orthorhombic TaO2At (space group No. 63)
functional: r2SCAN shifted to the HSE06 gap + spin-orbit coupling
na(589 nm): 2.78
refractive index at 589 nm for light polarized along b: 2.88
refractive index at 589 nm for light polarized along c: 2.66

C2H13NO12Se2U (space group P-1)
functional: r2SCAN+rVV10 shifted to the HSE06 gap
na(589 nm): 1.65
refractive index at 589 nm for light polarized along c: 1.67
refractive index n along b* at 589 nm: 1.70

monoclinic Au(AsF6)F (space group No. 14)
functional: r2SCAN+rVV10 shifted to the HSE06 gap
n(589 nm) for E ⊥ bc: 1.50
refractive index at 589 nm for light polarized along b: 1.59
refractive index at 589 nm for light polarized along c: 2.10

monoclinic FrCl5 (space group No. 12)
functional: r2SCAN+rVV10 shifted to the HSE06 gap
refractive index at 589 nm for light polarized along b: 1.61
principal index of refraction at λ = 589 nm with vibration direction 15° from c: 2.16
refractive index at 589 nm in a direction 51° from the a axis: 2.59

HgCdCl4 (space group C2/m)
functional: r2SCAN+rVV10 shifted to the HSE06 gap
RI at 589 nm (almost normal to the bc plane): 1.95
principal index of refraction at λ = 589 nm with vibration direction 4° from c: 2.01
refractive index at 589 nm for light polarized along b: 2.01

Ga27As25N2 (space group P1)
functional: r2SCAN shifted to the HSE06 gap
principal index of refraction at λ = 589 nm with vibration direction 23° from c: 3.62
refractive index at 589 nm in a direction 28° from the a axis: 3.72
principal refractive index at 589 nm (40° from b): 3.83

rhombohedral CsTlB2Cl8 (space group No. 148)
functional: r2SCAN+rVV10 shifted to the HSE06 gap
n⊥c (λ = 589 nm): 1.76
refractive index at 589 nm for light polarized along c: 1.75

rhombohedral ordered K0.5Li0.5PaS3 (space group No. 146)
functional: r2SCAN+rVV10 shifted to the HSE06 gap
n⊥c (λ = 589 nm): 3.05
refractive index at 589 nm for light polarized along c: 3.09